{"compound": "tetragonal Ti5Pd4Pt", "space_group": "P4/mmm", "method": "r2SCAN meta-GGA", "rigidity modulus [GPa]": 69.6, "Young modulus [GPa]": 184, "Poisson ratio (ν)": 0.32, "mass per unit volume [g/cm³]": 9.26, "bulk modulus −V(∂P/∂V) [GPa]": 173, "universal anisotropy index (5G_V/GR + KV/KR − 6)": 1.0}
{"compound": "tetragonal La2PdCu3Ge4", "space_group": "P-4m2", "method": "r2SCAN meta-GGA", "interband part of Im ε(ω) at a photon energy of 3 eV": 11, "interband part of Im ε(ω) at a photon energy of 5 eV": 7.5}